Calculations on C24H32CuN8O4S2 (space group P-1) with r²SCAN+rVV10 yield a saturation magnetisation μ_0M_s of 0.018 T.